Calculated properties

reaction Rh(acac)(cod)* + H* → Rh(cod)* + Hacac* on Rh(111) precovered with 5.1 H per nm², 1.57 nm² cell, Hacac: acetylacetone (enol), acac: acetylacetonate, cod: 1,5-cyclooctadiene | harmonic transition-state theory on r2SCAN+rVV10//rev-vdW-DF2 (remark: the same calculation in rev-vdW-DF2 missed its lab check on clean surfaces' barriers; a lower path, on which other bonds change too, may exist; the slab's lower magnetic state isn't used; may be too fast, as any rise to the separated fragments isn't counted) | log₁₀(k_1/s⁻¹), forward step, per site with θ = 1 for each adsorbed reactant, T = 200 °C: -0.8 | log₁₀(k_1/s⁻¹), forward step, per site with θ = 1 for each adsorbed reactant, T = 300 °C: 1.9 | log₁₀(k_1/s⁻¹), forward step, per site with θ = 1 for each adsorbed reactant, T = 400 °C: 3.8
germanium-I, Ta_{Ge}, q = +1, Ta displaced from the lattice site on relaxation, similar to a vacancy–interstitial complex, without phonon–carrier scattering | r2SCAN + T-matrix and Boltzmann transport (remark: this method missed its lab check on dopants that give free carriers) | lattice thermal conductivity at 300 K for a defect concentration of 1 × 10¹⁷ cm⁻³: 60.2 W/m-K | lattice thermal conductivity at 300 K for a defect concentration of 1 × 10¹⁸ cm⁻³: 59.0 W/m-K | phonon contribution to the thermal conductivity at 300 K with 1 × 10¹⁹ defects per cm³: 50.1 W/m-K | phononic thermal conductivity at 300 K with 1 × 10²⁰ defects per cubic centimeter: 27.4 W/m-K
the gas-phase protolysis SiF(NH2)3 + NH3 → Si(NH2)4 + HF | transition-state theory with Eckart tunneling on CCSD(T)//ωB97X-D3(BJ) (remark: the same calculation in ωB97M-V missed its lab check on rates; part of the path wasn't followed, so the barrier may be higher) | decadic logarithm of the reaction rate constant in cm³ per molecule per second at 100 °C in the high-pressure limit: -29.7 | decadic logarithm of the reaction rate constant in cm³ per molecule per second at 200 °C in the high-pressure limit: -26.5 | decadic logarithm of the reaction rate constant in cm³ per molecule per second at 300 °C in the high-pressure limit: -24.3 | decadic logarithm of the reaction rate constant in cm³ per molecule per second at 400 °C in the high-pressure limit: -22.8
wet-chemical oxidation of the Si-Si bond in the native-oxide-on-silicon model cluster SiH(OSiH3)(SiH3)-SiH3 by aqueous H2O2 containing NH3, nonconcerted oxidation, 3 additional explicit H₂O, 1 M preformed etchant complex | r2SCAN-D4/SMD//B3LYP-D4 (remark: this method missed its lab check; in ωB97M-V/SMD it lies below a neighboring minimum, so is no barrier from that side) | Gibbs free energy of the first transition state (Si-O bond formation and H transfer) relative to the separated reactants at 25 °C: 25.9 kJ/mol